Simulation summary

At the ωB97X-D3(BJ) level, the product complex of the gas-phase abstraction CoCl2 + SiCl3 → CoCl + SiCl4 (triplet) shows an interatomic distance R(Co-Cl) for the bond cleaved during the reaction of 2.39 Å, a Co-Cl MBO (bond broken on reaction) of 0.36, a Si-Cl internuclear distance for the bond formed in going from reactants to products of 2.07 Å and a MBO(Si–Cl) for the bond formed during the reaction of 1.03.
According to rev-vdW-DF2//r2SCAN+rVV10, the reaction Zn(CH3)2(g) → ZnCH3* + CH3* (dissociative adsorption; ZnCH3 goes to the P atom and CH3 to the In atom) at two bonded surface atoms (bare In and bare P) on clean (111)A surface of InP with 2×2 reconstruction (in-plane supercell area 1.80 nm²) (remark: not checked against measurements) has an adsorption energy before reaction (negative if bound) of -0.39 eV and an energy of reaction, from isolated reactants to product of -1.45 eV.
According to ωB97M-V//ωB97X-D3(BJ), the gas-phase abstraction Rh(acac)3 + CH3 → Rh(CH3C(O)CHC(CH2)O)(acac)2 + CH4 (acac: acetylacetonate) (remark: this method missed its lab check on transition metals' reaction enthalpies) has a molar reaction enthalpy Δ_rH at T = 298 K of -41.6 kJ/mol, a ΔG_r at 1 bar and 100 °C of -42.8 kJ/mol, a ΔG_r at 1 bar and 200 °C of -43.3 kJ/mol, a ΔG_r at 1 bar and 300 °C of -43.8 kJ/mol and a ΔG_r at 1 bar and 400 °C of -44.4 kJ/mol.
At the HISS + one-dimensional multiphonon theory with HSE06 coupling level, a complex of a germanium dopant on a silicon site and a phosphorus dopant on a silicon site in beta-silicon nitride (M_tot = 1 μ_B at q = 0, M_tot = 0 μ_B at q = -1, metastable state at q = 0) (remark: one charge is never the lowest (negative U); it has rearranged away from the named sites; one vibration describes it poorly; from an extrapolated curve; other routes probably dominate; such values missed their lab check badly, and real capture can be far faster) shows a direct nonradiative multiphonon hole capture cross section at room temperature, initial charge state -1 of 3.6e-17 cm².
At the r²SCAN level, a Zn atom (bonded to 4 O; 3.79 Å from the defect) at an O vacancy (charge +2; the missing O was bonded to 3 In and 1 Zn; nearest metals In at 2.3 Å, In at 2.3 Å, In at 2.4 Å, Zn at 2.8 Å and Zn at 3.3 Å) in amorphous In-Ga-Zn oxide (In:Ga:Zn = 2:1:3) (remark: such values missed their lab check; a learned potential made the glass) shows a C_Q (e²qQ/h) of ⁶⁷Zn of 19.1 MHz and an electric field gradient asymmetry parameter of 0.60.
At the r2SCAN+rVV10 level, the reaction BaI2* → Ba vacancy + BaI2(g) at a top Ba atom (originally bonded to 7 F) on BaF₂(111) slab (1.48 nm² slab cell) (remark: not checked against measurements; a state may be metastable) shows an E_des of the etch product of 5.84 eV.
According to TASK, interstitial H near the interfaces of Hf₀.₅Zr₀.₅O₂ on an interfacial SiO₂ layer on Si(001) (3.1 Å into the amorphous Hf0.5Zr0.5O2 from interface 2, the first interface of SiO2 with Hf0.5Zr0.5O2, bonded to 1 O at charge +1, bonded to 2 Hf + 1 Zr at charge -1) (remark: one site in one model; the same calculation in HSE06 missed its lab check) has an energy of the +1/-1 charge transition level above the valence-band maximum of silicon of 0.43 eV.
According to r2SCAN on r2SCAN+rVV10 geometries, the reaction Si-O + H2S → Si-SH + H-O of one molecule with one Si-O bond in non-crystalline silicon oxycarbide containing 9 atom % C but no H (simulation cell Si₄₂C₁₀O₆₄) (one site selected for a low-lying transition state and product, d(Si–O) = 1.67 Å, ∠Si–O–Si = 133°, attacked Si with 4 O neighbors, leaving O with 2 Si) (remark: barely checked against measurements; the glass is a bond-switching model; probably about 0.2 eV too low, to judge by coupled cluster on molecules) has a ΔE‡ (relative to the separated gas molecule and glass) of 0.80 eV and an activation barrier ΔE‡ referenced to the molecule's most stable precursor state at the bond of 1.01 eV.
According to ωB97X-D3(BJ), the reactant complex of the gas-phase ligand exchange Mo(CH2CHCH2)Cp(CO)2 + AlI3 → MoCpI(CO)2 + Al(CH2CHCH2)I2 (multiplicity: singlet) has an Al-C internuclear distance for the bond formed in going from reactants to products of 4.04 Å and a MBO(Al–C) for the bond formed during the reaction of 0.00.
According to binary-encounter-Bethe (BEB) theory on G0W0 levels//ωB97X-D3(BJ), gaseous Cu(nacnac)(PF3) (name: (N,N'-dimethyl-2,4-pentanediiminato)(trifluorophosphine)copper) (remark: not checked against measurements) has a maximum total electron-impact ionization cross section of 32.7 Å² and an incident electron energy at maximum ionization cross section of 87 eV.
According to DD-PBE0, the F_O defect in a-In-Ga-Zn-O with a cation ratio of In:Ga:Zn = 10:1:1 (O site, bond lengths before defect formation: 1.83 Å to Ga, 1.94 Å to Zn, 2.13 Å to In, ε_F at CBM, vs. ½F₂ and ½O₂) (remark: a learned potential made the glass; not checked against measurements; one site in one model; may include the glass's own relaxation; includes a lasting rearrangement of the glass) has a defect formation energy E^f[X^q] for q = +1 of -1.65 eV.
According to harmonic transition-state theory on RPBE//rev-vdW-DF2, the reaction SiH2Cl2* → SiH2Cl* + Cl* on Si-terminated CoSi2(111) precovered with 3.4 (EtCp) per nm² (1.49 nm² cell) (remark: the layer has a lower arrangement that the search missed; only an estimate, as no saddle converged) has a base-10 logarithm of the reaction probability per incident gas molecule at 300 °C, if not blocked by the layer of -28.1.
According to ωB97X-D3(BJ), the gas-phase silylation MoO2(acac)2 + SiH2Cl2 → MoO2(SiHCl2)(acac) + Hacac (Hacac: acetylacetone (enol), acac: acetylacetonate) (remark: a species has a lower, rearranged form) has a distance between the newly bonded Mo and Si atoms in the first product of 2.53 Å, a BO_Mayer(Mo–Si) of the new bond in product 1 of 0.89 and a partial atomic charge (Hirshfeld) on Mo in product 1 of 0.81 e.
At the PBE0-D4//rev-vdW-DF2 level, solid Zn(C11H22N2OPS)2 (C11H22N2OPS has SMILES CC(C)P([S-])(=NC(=O)N1CCCC1)C(C)C) (molecular solid, P1̄, 2 f.u. per primitive cell) (remark: the same calculation in rev-vdW-DF2 missed its lab check on differences between like compounds; melting and decomposition are ignored; this method overstates metal-organics' vapor pressures, on average over tenfold; a very soft mode may overstate the entropy and pressure) shows a log₁₀(P_sat/Pa) at 225 °C of 3.9, a log₁₀(P_sat/Pa) at 275 °C of 5.5 and a log₁₀(P_sat/Pa) at 325 °C of 6.8.
At the r²SCAN level, an O atom (bonded to 1 In and 2 Zn; to 2 In and 2 Zn without the defect; 3.78 Å from the defect) at an O vacancy holding two H (charge +2; as one H on metal and a hydroxyl; the missing O was bonded to 3 In and 1 Zn; nearest metals Zn at 1.9 Å, In at 2.1 Å, In at 2.2 Å, Ga at 3.7 Å and In at 3.8 Å) in non-crystalline In–Ga–Zn oxide with [In]:[Ga]:[Zn] = 2:1:2 (remark: not checked against measurements; a learned potential made the glass; without the cell's charged background, about 0.2 eV higher per unit of positive charge; with the core hole its sign may differ) shows a ΔE_B(O 1s, initial state) with respect to the pristine-film O average of -0.29 eV and a ΔE_B(O 1s, initial state) with respect to the same site in the defect-free cell of -0.07 eV.
At the rev-vdW-DF2 level, Pt in place of one Ni atom 5.0 Å below the Ni/Si-terminated NiSi(010) surface (axes b < a < c) shows a vertical position of Pt above the clean surface's outermost atoms of -4.94 Å, an off-centre displacement of the platinum atom of 0.06 Å, a shortest Pt–Si distance of 2.38 Å, a shortest Pt–Ni distance of 2.68 Å, an AIM atomic charge q_Pt of -1.46 e and a largest atomic displacement in the host lattice of 0.16 Å.